According to r²SCAN, Sr3Pd4Zn2 in C2/m has a L* value of 75, a CIELAB a* of 1, a b* value of 6 and a chroma C* of 6.

At the r²SCAN level, Na2Zn2TeO6 in C2/m shows a ΔE_f of -1.60 eV atom⁻¹.

According to r2SCAN+U+rVV10, ordered Rb0.5Li0.5FeI4 in P-3 has an electron effective mass for density of states calculations of 11 mₑ, an effective conduction band density of states (300 K) of 8.7e+20 cm⁻³, an energy separation to the next conduction band of the same spin of 0.00 eV, a m_h* of 3.1 mₑ, a hole density-of-states effective mass of 4.3 mₑ and an effective DOS N_v (T = 300 K) of 2.2e+20 cm⁻³.

At the r²SCAN level, SrCuIn5 in P4/mmm shows a Sr 4d partial density of states at the Fermi level per eV per Sr atom of 0.40, a Cu 3d partial density of states at the Fermi level per eV per Cu atom of 0.14, an In 5s partial density of states at the Fermi level per eV per In atom of 0.10 and an In 5p partial density of states at the Fermi level per eV per In atom of 0.40.

According to r²SCAN, Tm2S3 in R-3c has a Tm 5d orbital occupancy per atom of 1.7, a S 3p orbital occupancy per atom of 4.8 and a S 3p-band center vs. VBM (occupied states) of -1.70 eV.

According to r²SCAN, NaSr2OsO6 in P21/c has a total magnetic moment per atom of 0.10 μ_B/atom.

At the r²SCAN level, Zr3Ti3Ge2Si in P-62m shows an interband ε_2 at 0.5 eV of 46, an interband ε_2 at 0.75 eV of 34, an interband ε_2 at 1 eV of 29, an interband ε_2 at 1.25 eV of 29, an interband ε_2 at 1.5 eV of 39 and an interband ε_2 at 2 eV of 18.

At the r2SCAN+rVV10 level, BiN2F3 in P21/m shows a Bi 6s orbital occupancy per atom of 1.8, a Bi 6s-band center vs. VBM (occupied states) of -6.71 eV, a Bi 6p orbital occupancy per atom of 1.0, a Bi 6p-band center vs. VBM (occupied states) of -3.34 eV, a N 2p orbital occupancy per atom of 3.0 and a N 2p-band center vs. VBM (occupied states) of -4.07 eV.

At the r²SCAN level, HfZr2FeCu2Al3 in Amm2 shows a density of states at the Fermi level of 0.74 per eV per atom.

According to r²SCAN, Sr4Ag3Sn in Pmm2 has a stiffness coefficient c11 of 38.8 GPa, a stiffness coefficient c12 of 24.5 GPa, a stiffness coefficient c13 of 21.9 GPa, a stiffness coefficient c22 of 57.2 GPa, a stiffness coefficient c23 of 21.4 GPa and a stiffness coefficient c33 of 47.8 GPa.

According to r²SCAN, Ca2NiIr2 in Immm (remark: metallic, and in good metals electrons carry most of the heat) has a bulk modulus divided by modulus of rigidity of 2.38, a speed of sound (longitudinal) of 4.41 km/s, a transverse sound velocity of 2.29 km/s, a mean sound velocity v_m of 2.56 km/s, a θ_Debye of 283 K and a lower limit of lattice thermal conductivity of 0.69 W/(m K).

At the r²SCAN level, Sr2Ga3Al in Fmmm shows a L* value of 69, a CIELAB a* of 17, a b* value of 3 and a chroma C* of 17.